Q: What does r2SCAN meta-GGA give for vanadium replacing silicon in cubic CoSi2 (space group Fm-3m) (remark: not checked against measurements)?
A: The V impurity formation energy, referenced to bulk V and bulk Si is 0.07 eV.

Q: What does optB88-vdW//rev-vdW-DF2 give for the Mo(acac)3* → Mo(acac)2* + acac* step on molybdenum (110) bearing 4.6 adsorbed CH3 per nm² (1.75 nm² cell, acac: acetylacetonate) (remark: the same calculation in rev-vdW-DF2 missed its lab check on clean surfaces' barriers)?
A: The ETS − EIS, with the adsorbed reactant as initial state is 1.44 eV.

Q: What does r2SCAN+rVV10//rev-vdW-DF2 give for H2O2 adsorbed on the (111) face of rhodium with an existing adlayer of 1.9 EtCp/nm² (supercell area of 1.57 nm²) (remark: the same calculation in rev-vdW-DF2 missed its lab check on clean surfaces; an adsorbed state may be short-lived; the slab's lower magnetic state isn't used; the clean surface's cell may differ in width)?
A: The shift in adsorption energy vs. the clean surface (positive if weaker) is 0.04 eV.

Q: What does r2SCAN molecular dynamics give for one impact of a neutral 5 eV H atom on amorphous Si3N4 bearing fluorine and NH in a rearranged geometry (incident at 0° to the surface normal, trajectory 1.77 Å from H (height 0.7 Å above the top) and 1.30 Å from a top-level N, 0 K slab, snapshot at peak projectile force) (remark: one trajectory, not a mean; a learned potential made the glass)?
A: The projectile force F_proj is 9.0 eV/Å, the d(projectile–nearest Si) is 1.27 Å, the depth of the projectile relative to the highest host atom (positive below, negative above) is 0.37 Å and the projectile kinetic energy is 1.51 eV.

Task: estimate the LAK ΔSCF on r2SCAN geometries result for an O atom (neighbours Ga at 1.94 Å (which has 4 O), Zn at 2.01 Å (4 O), Zn at 2.04 Å (4 O), Ga at 2.14 Å (4 O); 2.61 Å from the defect) at an O vacancy (charge 0; the missing O was bonded to 3 Ga; nearest metals Ga at 1.6 Å, Ga at 1.7 Å, Ga at 2.4 Å, Zn at 3.0 Å and Zn at 3.4 Å) in a-Ga-Zn-O (cation ratio Ga:Zn = 1:1) (remark: not checked against measurements; a learned potential made the glass).
Answer: EB(O 1s) − ⟨EB(O 1s, defect-free film)⟩ 0.43 eV

Task: estimate the r2SCAN+rVV10 result for the reaction N-GaMe2* + N2H4 → N-GaMe(NHNH2)* + CH4 (co-reactant's ligand exchange; following N-H* + GaMe3 → N-GaMe2* + CH4; the grafted Ga is bonded to one N and one NH2 of the surface) on (NH2 + H)/GaN(10-10) at a coverage of one NH2 on each surface Ga and one H on each surface N (cell area 0.99 nm²) (remark: not checked against measurements).
Answer: reactant adsorption energy (negative if bound) -0.67 eV, overall reaction energy ΔE (isolated reactants → isolated products) -0.81 eV, net energy change for adsorption plus surface reaction, starting from separated reactants and excluding product desorption -1.02 eV and E_des of the gas-phase product 0.21 eV

Q: What does DD-r2SCAN give for a vacancy of Ti in rutile TiO2 (space group P42/mnm) (net spin 2 μB at charge 0 and 1 μB at charge -1) (remark: one charge is never the lowest (negative U); one vibration describes it poorly; depends on the cell's size; the host also self-traps holes; from an extrapolated curve; such barriers missed their lab check, and real ones can be far lower)?
A: The classical hole-capture energy barrier from the crossing of the configuration-coordinate curves, initial charge -1 is 0.00 eV and the Marcus barrier for hole capture in charge state -1 is 0.00 eV.

Q: What does r2SCAN+rVV10 give for the reaction Si-O + H2 → Si-H + H-O of one molecule with one Si-O bond in a-SiOₓ (x = 1.75, Si40O70 model) (at one 1.65 Å bond picked for a low transition state, with the attacked Si bonded to 2 O and 2 Si, and the leaving O to 2 Si at an angle of 146° to the bond, with the molecule beside it, before it reacts) (remark: the glass is a bond-switching model)?
A: The distance between the attacked Si and the leaving O is 1.65 Å, the interatomic distance from the attacked Si center to the attacking H of the reacting molecule is 4.32 Å, the d(H_attacking–H_transferred) is 0.74 Å and the internuclear distance r from the migrating H to the leaving-group O is 3.46 Å.

Q: What does HSE06 on r2SCAN geometries give for a Zn atom (bonded to 4 O; 3.88 Å from the defect) at an O vacancy (charge 0; the missing O was bonded to 1 Ga and 2 Zn; nearest metals Ga at 1.4 Å, Zn at 1.5 Å, Zn at 2.1 Å, Zn at 3.1 Å and In at 3.5 Å) in amorphous In-Ga-Zn oxide (In:Ga:Zn = 2:1:3) (remark: such values missed their lab check; a learned potential made the glass)?
A: The QCC C_Q for Zn-67 is 13.9 MHz.

Task: estimate the r2SCAN+rVV10 result for a supported Re_4 cluster on hydroxylated α-Al2O3(0001) at a bridging-OH density of 15.3 nm⁻² (minimum-energy piled-up or vertical arrangement).
Answer: minimum intra-cluster Re-Re bond length 2.25 Å, d_min(O_surf) 2.17 Å, sum of the Bader charges of the cluster atoms -0.01 e, cluster net spin magnetic moment from Hirshfeld analysis 2.0 μB and binding energy of the cluster to the surface, relative to the free cluster in the same frozen geometry (positive if bound) 2.87 eV

Task: estimate the r2SCAN+rVV10 result for the removal of one surface atom as SiO(g) on rearranged form of bare C54-TiSi2(001), after adsorbing 11.5 O per nm² (1.57 nm² cell) (remark: not checked against measurements; a rebuilt layer, which a real surface needn't reach; an upper bound; r2SCAN+rVV10's magnetism here may be an artefact).
Answer: energy cost of removal at the easiest site found, with any ligands abstracted from the surface 4.55 eV

Q: What does LAK on r2SCAN geometries give for Mo-doped Zn2SnO4 (P4122) with 3.12% of the Zn sites substituted (7.7×10²⁰ cm⁻³) (neutral impurity under periodic boundary conditions, site surrounded by 6 O, cell held at the undoped r2SCAN lattice, without spin-orbit coupling) (remark: the same calculation in HSE06 missed its lab check)?
A: The calculated bandgap shift upon doping, measured between the host-like band edges is 0.022 eV.

Task: estimate the r2SCAN meta-GGA result for Sn-for-Ru substitution at the Σ5 (310)[001] symmetric tilt grain boundary in RuAl of CsCl type (Ru substitutional site, 3.2 Å off the boundary plane, 1 solute/0.84 nm²) (remark: not checked against measurements).
Answer: ΔE_seg from a substitutional site in bulk RuAl (negative = attractive) 0.68 eV

Task: estimate the r2SCAN+rVV10//rev-vdW-DF2 result for HI(ads) on (Al,Co)-terminated CoAl(110) with I preadsorbed at 3.3 nm⁻² (supercell area of 0.91 nm²) (remark: the same calculation in rev-vdW-DF2 missed its lab check on clean surfaces; the slab's lower magnetic state isn't used).
Answer: adsorption energy E_ads (negative = bound) -0.90 eV and shift in adsorption energy vs. the clean surface (positive if weaker) -0.13 eV

Task: estimate the r2SCAN ΔSCF result for an O atom (neighbours In at 2.12 Å (which has 5 O), In at 2.16 Å (5 O), In at 2.27 Å (5 O), In at 2.34 Å (4 O); 3.14 Å from the defect) at an O vacancy with one H 2.3 Å away (charge -1; as H on metal; the missing O was bonded to 4 In; the metals nearest to the vacant site are Ga at 1.6 Å, In at 2.2 Å, In at 2.3 Å, In at 2.6 Å and In at 3.7 Å) in a-In-Ga-O (cation ratio In:Ga = 3:1) (remark: not checked against measurements; a learned potential made the glass; it may ionize in a larger cell; metals trap two of the electrons, and in HSE06 such forms are almost never as stable as charge +1; without the cell's charged background, about 0.2 eV higher per unit of positive charge).
Answer: EB(O 1s) − ⟨EB(O 1s, defect-free film)⟩ 0.08 eV

Task: estimate the r2SCAN+rVV10 result for HNMe2 adsorbed on fluorinated bixbyite In2O3(111), with 10.1 F per nm² (molecular adsorbate, areal density 0.56 nm⁻²) (remark: one of several forms of this termination).
Answer: net charge of the adsorbed species by Bader partitioning 0.19 e and adsorption-induced vacuum level shift -0.55 eV

Task: estimate the RPBE on r2SCAN geometries result for calcium replacing iridium in tetragonal IrO2 (space group P42/mnm) (remark: not checked against measurements).
Answer: Ca impurity formation energy, referenced to bulk Ca and bulk Ir -3.64 eV

Task: estimate the rev-vdW-DF2 result for the band of the rock of CH3 bonded to Si (mixed with the Si-C stretch of CH3 bonded to Si; the 3rd highest in wavenumber of 3 such; one mode per cell) at the reacting site before the step O-H* + HfCl4 → O-HfCl3* + HCl on trimethylsilylated α-cristobalite SiO2(101) (2.4 OSiMe3/nm², 2.4 OH/nm²) (1.6 nm² surface cell) (remark: such values missed their lab check in r2SCAN+rVV10; one of several forms of this termination).
Answer: wave number (harmonic) 683 cm⁻¹

Task: estimate the r2SCAN ΔSCF on HSE06 geometries result for an In atom (bonded to 5 O at 2.05 to 2.16 Å; 3.0 Å from the defect's centre; 1.3 Å into the amorphous InGaZnO4 from the interface) at an O vacancy with added H (charge +1; 0.1 Å into the amorphous SiO2 from the interface) in a stack of amorphous SiO2 on amorphous InGaZnO4 (model 2) (remark: atoms' shifts narrowly missed their lab check; one small model of the interface; includes a wider rearrangement of the stack).
Answer: In 3d BE shift vs. the same atom without the defect 0.35 eV

Q: What does CCSD(T)//PBE0-D3(BJ) give for the gas-phase reaction Pb(NMe2)3 → Pb(NMe2)2 + NMe2 (remark: not checked against measurements; the program warned about an electronic state)?
A: The BDE_298 is 61.8 kJ mol⁻¹.

Task: estimate the ωB97X-D3(BJ) result for the transition state of the gas-phase oxygen transfer MoCp(CO)(NO) + N2O → MoOCp(CO)(NO) + N2 (on the singlet potential energy surface).
Answer: abs(ν_imag) 434 cm⁻¹, molybdenum–nitrogen interatomic distance (shorter additional reactant–reactant bond) 2.03 Å, Mayer bond order of the shorter additional Mo-N bond between the two reactants 0.60, molybdenum–nitrogen interatomic distance (longer additional reactant–reactant bond) 3.11 Å, Mayer bond order of the longer additional Mo-N bond between the two reactants 0.15 and net charge of the first reactant fragment from Hirshfeld population analysis 0.53 e

Task: estimate the PBE0-D3(BJ)/SMD//B3LYP-D4 result for aqueous germanium–germanium bond oxidation in the Ge(OH)3–GeH3 cluster model of Ge with ClO⁻ as the oxidant (single-step oxidation in 1 M etchant, 3 extra water molecules treated explicitly) (remark: this method missed its lab check; the change with temperature is unreliable; only the oxidant's O transfer was searched, and its Cl transfer may be much faster; ωB97M-V's barriers for Ge and SiGe are far above those from measured etch rates).
Answer: log10 of the pseudo-first-order Eyring rate constant per bond in s⁻¹ at 80 °C and 1 mol/L etchant 1.1

Task: estimate the ωB97M-V//ωB97X-D3(BJ) result for the gas-phase reaction TaBr5 + PH3 → Ta(PH2)Br4 + HBr (remark: this method missed its lab check on activation energies).
Answer: enthalpic barrier at 298 K from infinitely separated reactants along the singlet reaction path 85.2 kJ mol⁻¹

Task: estimate the DD-r2SCAN result for magnesium replacing hafnium complexed with titanium replacing hafnium in monoclinic HfO2 (space group P21/c) (total magnetic moment 0 μB for q = -2 and 1 μB for q = -3) (remark: the pair isn't bound at some charges).
Answer: configuration coordinate displacement ΔQ for the -2/-3 transition 1.62 amu^½ Å and largest single-atom relaxation between charge states -2 and -3 0.12 Å